DFT results

compound & symmetry & system & theory & remark & result \\
\hline
interstitial H in amorphous In-Ga-Zn-O with an In:Ga:Zn atomic ratio of 3:1:1 & - & avg. over sites & DFT-r2SCAN & a learned potential made the glass; not checked against measurements; the RPA puts such levels lower in energy & transition level below conduction band (+1/-1, counting only the hydride at -1) -1.29 eV \\
Y_Ti substitutional defect in amorphous TiN & - & unweighted average over sites & PBEsol on r²SCAN geometries & not checked against measurements; a learned potential made the glass & substitution energy (against bulk Y and bulk Ti) 0.51 eV \\
the reaction Zr(CH3NCH2)(N(CH3)2)3* → Zr(N(CH3)2)3* + CH3NCH2* on Si-terminated ZrSi2(021) (axes c < a < b) & - & - & harmonic transition-state theory on rev-vdW-DF2 & this method missed its lab check on barriers & log10 of the forward rate constant in s⁻¹ (200 °C) 0.1; log10 of the forward rate constant in s⁻¹ (300 °C) 2.5; log10 of the forward rate constant in s⁻¹ (400 °C) 4.2; log10 of the backward rate constant in s⁻¹ (300 °C, per site at unit coverages) 2.8 \\
amorphous indium-gallium oxide (1:1 In:Ga) & - & O atom (bonded to 3 In and 1 Ga at 2.14 to 2.25 Å), melt-quench model no. 3, without defects & HSE06 on r²SCAN geometries & such values missed their lab check; a learned potential made the glass & quadrupole coupling C_Q of ¹⁷O 2.02 MHz \\
InGaZnO4 in the amorphous state & - & Zn atom (bonded to 4 O; 3.04 Å from the defect) at an O vacancy holding two H (charge +2; as one H on metal and a hydroxyl; the missing O was bonded to 3 In; nearest metals In at 2.0 Å, In at 2.1 Å, In at 2.3 Å, Zn at 3.1 Å and In at 3.2 Å) & LAK on r²SCAN geometries & such values missed their lab check; a learned potential made the glass & quadrupole coupling C_Q of ⁶⁷Zn 28.1 MHz \\
gas-phase electron-impact dissociative ionization e + BH(OH)2 → BH(OH)⁺ + OH + 2e & - & - & B2GP-PLYP-D3(BJ)//ωB97X-D3(BJ) & not checked against measurements & thermochemical threshold energy at 0 K 13.23 eV \\
RhSi & Pnma & H at an interstitial site (H_{i}) & PBEsol + defect scattering theory & not checked against measurements; only the initial slope, as a whole at.% may add far less; may not be converged with the cell's size & residual resistivity in the dilute limit (averaged over directions) 26.7 μΩ cm per at.% \\
CH3CH2C(O)CHCHCHCH on Co(0001) & - & - & rev-vdW-DF2 & this method missed its lab check & formation energy (against CH4(g), H2O(g) and H2(g)) 5.81 eV \\
vacant N site near the interface of SiO2 on Si3N4 & - & layer: amorphous Si3N4, distance from interface 2: 6.2 Å, bonded atoms: 3 Si & DFT-HSE06 & one site in one model; this method missed its lab check & isotropic Si-29 hyperfine coupling of the atom with the most spin (charge state 0) -1067.1 MHz \\
adsorbed CO2 on the Si0.5Ge0.5(100)-2×1 surface with singly H-terminated dimers (one H per dimer atom) & - & undissociated, 0.82 molecules/nm² & rev-vdW-DF2//r²SCAN+rVV10 & not checked against measurements; one random arrangement of the alloy & adsorption energy (negative if bound) -0.15 eV \\
additional aluminum atom in the amorphous LaAlO3 matrix & - & charge q = +3, E_F − E_VBM = E_g/2, mean of the per-cell minimum-energy sites & PBEsol on r²SCAN geometries & not checked against measurements; a learned potential made the glass & solution energy (against bulk Al) -2.91 eV; solution energy (against a free Al atom) -6.72 eV \\
dissociation of SiHBr* into SiH* and Br* on the Si-terminated TiSi(210) surface (lattice parameters b < c < a) & - & - & optB88-vdW//rev-vdW-DF2 & the same calculation in rev-vdW-DF2 missed its lab check & activation barrier from the adsorbed reactant 0.14 eV \\